Simulation summary

| compound | symmetry | system | theory | remark | result |
|---|---|---|---|---|---|
| Sr2SnSe4 | No. 40 | Cl dopant on a Se site (4-fold site), 1 in 16 | GGA-PBEsol | - | substitution energy E_sub -0.59 eV |
| SrCo2C2 | No. 139 | Mn dopant on a Co site, 1 in 10 | mBEEF | - | density of states within about 0.4 eV of the Fermi energy 0.344 states/eV per atom |
| PtNi2 | - | thin film exposing the (010) face, about 11 Å thick, with Fe for the outermost Ni | HISS | - | WF 4.47 eV |
| LiAc2FeO6 | No. 225 | neutral Fe-on-Li antisite defect, 40-atom cell | r²SCAN | not the ground state | mean radial displacement of the defect's first coordination shell (positive outward) -0.161 angstrom; maximum atomic displacement in the host lattice 0.161 angstrom |
| Ag12AlSn3 | No. 123 | Au dopant on an Ag site (site 1 of 5), 8.33% Au | LDA | doubtful | density of states within about 0.4 eV of the Fermi energy 0.285 states/eV per atom |
| Rh3Co7 | Amm2 | - | GGA-PBEsol | - | lattice parameter a 4.076 angstrom; lattice parameter b 12.80 angstrom; length of lattice vector c 4.418 angstrom; mass per unit volume 10.39 g/cm³; avg. NN distance rNN 2.490 angstrom; minimum atomic pair distance r_min 2.466 angstrom |
| FeCoPt2 | Cm | - | GGA-PBEsol | - | density of states within about 0.2 eV of the Fermi energy 0.899 states/eV per atom; mean Fermi velocity ⟨vF⟩ 3.226 10⁵ m/s; degree of spin polarisation around EF -55.60 %; Hill shear modulus 83.55 GPa; Young's modulus (Voigt–Reuss–Hill average) 224.7 GPa; maximum local spin moment 2.914 μ_B |
| Ru3AuAl4 | No. 47 | Pd dopant on a Ru site (14-fold site), 1 in 12 | SCAN+rVV10 | - | density of states within about 0.4 eV of the Fermi energy 0.198 states/eV per atom |
| LaPd9In2 | No. 123 | neutral Pd monovacancy (site 2 of 4), 24-atom cell | HSE06 | - | density of states within about 0.4 eV of the Fermi energy 0.306 states/eV per atom |
| Mo2GaC MAX phase | No. 194 | Ag dopant on a Mo site, 6.25% Ag | GGA-PBEsol | - | density of states within about 0.4 eV of the Fermi energy 0.543 states/eV per atom |
| La3GaO6 | No. 36 | H dopant on an O site (site 1 of 4), 1 in 24 | GGA-PBEsol | - | substitution energy E_sub 5.11 eV |
| Pd8SnAs2 (100) | No. 2 | 8.9 Å film | r2SCAN+D3(BJ)-ATM | - | surface formation energy 1.42 J/m² |
| AuAgIn4 (101) | No. 123 | 11.3 Å film | HSE06 | - | density of states within about 0.2 eV of the Fermi energy 0.419 states/eV per atom |
| NiSnSb (0001) | No. 166 | 7.0 Å film | HSE06 | doubtful: it includes the strain energy of another functional's geometry | surface formation energy 0.39 J/m² |
| MgCu3Zn9 | No. 2 | neutral Mg-on-Cu antisite defect (next to 2 Cu and 8 Zn), 26-atom cell, from the pure elements | GGA-PBEsol | - | defect formation enthalpy ΔHf 0.88 eV |
| LaNi2O4 | I41/a | neutral O vacancy, 28-atom cell | r²SCAN | - | mean radial displacement of the defect's first coordination shell (positive outward) 0.049 angstrom; maximum atomic displacement in the host lattice 0.555 angstrom |
| YCo3NiSn6 | No. 8 | - | r²SCAN | - | heat of formation -0.17 eV per atom |
| ordered Ba2SrAl0.5Ga0.5O | No. 139 | - | vdW-DF3-opt1 | - | volume per atom 29.7 Å³ per atom |
| ordered ZrIn0.5Al0.5 | No. 139 | - | optB88-vdW | - | density of states within about 0.2 eV of the Fermi energy 0.705 states/eV per atom; mean Fermi velocity ⟨vF⟩ 4.357 10⁵ m/s |
| HfTa5C5 | C2/m | neutral B interstitial, 33-atom cell | r2SCAN+SOC | - | density of states within about 0.4 eV of the Fermi energy 0.285 states/eV per atom |
| Zr3Pd2Zn7 | C2/m | neutral Pd vacancy, 36-atom cell | HSE06 | - | density of states within about 0.4 eV of the Fermi energy 0.635 states/eV per atom |
| Co4PdPt2Mn2 | No. 12 | - | r²SCAN | doubtful: it includes the strain energy of another functional's geometry | excess enthalpy over a mechanical mixture of C2/m Co4Pd3Mn2 and C2/m Co4Pt3Mn2 -8.411 meV per atom |
| ordered SnS1.2Se0.8 | No. 12 | 2D form, 1 layer | LDA | - | ionisation energy 6.36 eV |
| Mg3Ni2In2 (11-20) | No. 166 | 11.2 Å film | HSE06 | - | density of states within about 0.2 eV of the Fermi energy 0.339 states/eV per atom |
| Bi2AsS | No. 166 | - | r2SCAN+SOC | - | density of states within about 0.2 eV of the Fermi energy 0.412 states/eV per atom; mean Fermi velocity ⟨vF⟩ 7.958 10⁵ m/s |
| chalcopyrite CuBSe2 (110) | - | 3.7 Å film | LDA | doubtful: it includes the strain energy of another functional's geometry | surface formation energy 0.45 J/m² |
| Ca2BiF (001) | No. 14 | 3.4 Å film | HISS | - | ionisation energy 4.00 eV |
| Rb2LiRhH6 | No. 164 | - | HSE06 | - | lattice parameter a 5.993 angstrom; length of lattice vector c 4.918 angstrom; mass per unit volume 3.114 g/cm³; avg. NN distance rNN 1.966 angstrom; minimum atomic pair distance r_min 1.668 angstrom |
| MnRh5In4 | P4/mmm | (101) surface, 9.3 Å film | GGA-PBEsol | - | magnetic moment per atom 0.43 μ_B/atom |
| U2Ru2Sn | P4/mbm | - | PBEsol+SOC | - | density of states within about 0.2 eV of the Fermi energy 2.037 states/eV per atom |
| Ag5In3 | P3m1 | Ni substituting for Ag (site 3 of 5), 1 in 20 | r2SCAN+rVV10 | doubtful: it includes the strain energy of another functional's geometry | substitution energy E_sub 1.18 eV |
| V2MoAl | Ama2 | - | GGA-PBEsol | - | density of states within about 0.4 eV of the Fermi energy 1.150 states/eV per atom |